Calculated properties

We ran r2SCAN on MgCu2SnSe2S2 (P222) (2 + 2 superlattice) and found that its volume per atom is 22.2 Å³/atom.
When Zr2PdAuGa2 (P-3m1) (2 + 2 superlattice) is calculated with r2SCAN, the volume per atom is 17.7 Å³/atom.